Calculated properties

an As vacancy with added 2 H near the interface of Al2O3 on cation-terminated In0.5Ga0.5As(001), 2.0 Å into the In0.5Ga0.5As from interface 1, the upper cation-terminated (001) face of In0.5Ga0.5As against Al2O3 by HISS (remark: one site in one model; a metastable level in HSE06; the passivant doesn't stay bonded at the defect; includes a wider rearrangement of the stack; its depth differs with its charge; the same calculation in HSE06 missed its lab check) → thermodynamic charge-state transition energy (+5/+4) from the valence band top of In0.5Ga0.5As 0.31 eV, thermodynamic charge-state transition energy (+3/+2) from the valence band top of In0.5Ga0.5As 0.47 eV, thermodynamic charge-state transition energy (+2/+1) from the valence band top of In0.5Ga0.5As 0.08 eV
Ga on As's site near the interface of pseudomorphic In0.5Ga0.5As on InP(001), 3.8 Å into the In0.5Ga0.5As from interface 1, at a site bonded to 2 Ga + 2 In by hybrid DFT (HSE06) (remark: one site in one model; this method missed its lab check) → thermodynamic charge-state transition energy (0/-1) from the valence band top of In0.5Ga0.5As 0.44 eV, (0/-1) charge transition level below the CBM of In0.5Ga0.5As 0.08 eV, thermodynamic charge-state transition energy (0/-1) from the valence band top of InP 0.90 eV, (0/-1) charge transition level below the CBM of InP 0.42 eV